{"formula": "rhombohedral YHI2", "sg": "R3m, no. 160", "xc": "rVV10", "remark": "doubtful", "average electron effective mass [m₀]": 0.79}
{"formula": "CdAlCl4", "sg": "P-1", "case": "sheet, 1 layer", "xc": "rev-vdW-DF2", "average electron effective mass [m₀]": 1.01}